First-principles data

NiInCl3 (space group P4/mbm) by r²SCAN+U+rVV10 => mass per unit volume 4.20 g/cm^3, energy relative to competing phases 153 meV/atom
tetragonal Cs2NbOF5 (space group I4mm) by HSE06 => computed smallest direct gap 6.33 eV
tetragonal K2RuN2 (space group I4/mmm) by PBE => ΔH_f 0.49 eV/atom
K3OCl (space group R-3c) by HSE06 => computed band gap 2.36 eV
tetragonal CsMn2AsPo (space group I4mm) by r²SCAN+rVV10 => computed band gap 1.08 eV
tetragonal CsSr2Br4Cl (space group I4/mcm) by DD-RSH-CAM with spin-orbit coupling => computed band gap 7.45 eV
Li3BiSeI4 (space group P-3m1) by r²SCAN+D4 => computed band gap 1.12 eV
Hg2Be2V2F13 (space group P-1) by r²SCAN+U => average volume per atom 28.8 A^3/atom
cubic Hg3C2H2 (space group I2_13) by r²SCAN+rVV10 => magnetic moment per atom 0.00 μB per atom
hexagonal K2TlBi (space group P6_3mc) by PBE => magnetic moment per atom 0.00 μB per atom
rhombohedral Mn2FeCrO6 (space group R3) by r2SCAN => mass per unit volume 5.29 g/cm^3, energy of cohesion 5.19 eV/atom
trigonal sulfur(VI) oxide (space group P3_1) by r²SCAN+rVV10 => computed smallest direct gap 6.04 eV